Computed values

Ca(001)–C(111) (diamond type) interface
functional: r²SCAN+rVV10
remark: this method failed its lab check
work of separation: 1.47 J/m²
work of adhesion (at most twice the metal's surface energy): 1.10 J/m²
contact angle: 0 degrees

junction between InxGa1−xAs (x = 0.4375) and MgS1−xSex (x = 0.375), (110) orientation, at the in-plane lattice constant of InP
functional: HSE06 with spin–orbit coupling
remark: this method failed a lab check: barrier for electrons
electron barrier from the first layer into the second: 1.026 eV

Cd(0001)–CuAl2-structured Ta2B(101) interface
functional: r²SCAN+rVV10
work of separation: 2.53 J/m²
work of adhesion (at most twice the metal's surface energy): 0.92 J/m²
contact angle: 0 degrees
spacing: 2.10 Å

ErAs on ZnO(0001)
functional: r²SCAN with HSE06 band edges
remark: this method failed its lab check; 4f levels left out
electron barrier: -1.13 eV
hole barrier: 3.63 eV